{"compound": "monoclinic NaMg5Ni2O8", "space_group": "No. 12", "method": "r2SCAN+U", "remark": "the magnetic order is undecided", "site magnetic moment (max.) [μ_B]": 1.69, "magnetic polarization J [T]": 0.23, "ferromagnetic stabilization energy relative to the lowest competing magnetic order [meV per magnetic atom]": 1}
{"compound": "W3Co5B2", "space_group": "Cmmm", "method": "r²SCAN", "remark": "the magnetic order is undecided", "site magnetic moment (max.) [μ_B]": 0.86, "magnetic polarization J [T]": 0.00, "abs(P(E_F)) [%]": 0.00, "ferromagnetic stabilization energy relative to the lowest competing magnetic order [meV per magnetic atom]": -12}
{"compound": "tetragonal Mn4Ir3Al", "space_group": "No. 123", "method": "r²SCAN", "site magnetic moment (max.) [μ_B]": 3.70, "magnetic polarization J [T]": 0.03, "abs(P(E_F)) [%]": 21, "ferromagnetic stabilization energy relative to the lowest competing magnetic order [meV per magnetic atom]": -328}
{"compound": "tetragonal NbVMn6", "space_group": "No. 123", "method": "r²SCAN", "site magnetic moment (max.) [μ_B]": 3.85, "magnetic polarization J [T]": 0.22, "abs(P(E_F)) [%]": 4}
{"compound": "Mn2VS4", "space_group": "P-1", "method": "HSE06+D3", "site magnetic moment (max.) [μ_B]": 4.36, "magnetic polarization J [T]": 0.00, "ferromagnetic stabilization energy relative to the lowest competing magnetic order [meV per magnetic atom]": -73}
{"compound": "orthorhombic V2AuGe", "space_group": "No. 59", "method": "r²SCAN", "site magnetic moment (max.) [μ_B]": 1.87, "magnetic polarization J [T]": 0.00, "abs(P(E_F)) [%]": 0.00, "ferromagnetic stabilization energy relative to the lowest competing magnetic order [meV per magnetic atom]": -117}
{"compound": "tetragonal MnZnAl2", "space_group": "No. 123", "method": "r²SCAN", "site magnetic moment (max.) [μ_B]": 3.07, "magnetic polarization J [T]": 0.61, "abs(P(E_F)) [%]": 4, "ferromagnetic stabilization energy relative to the lowest competing magnetic order [meV per magnetic atom]": 53.9}
{"compound": "orthorhombic CuNi2O3", "space_group": "No. 40", "method": "r2SCAN+U", "site magnetic moment (max.) [μ_B]": 1.63, "magnetic polarization J [T]": 0.00, "ferromagnetic stabilization energy relative to the lowest competing magnetic order [meV per magnetic atom]": -31}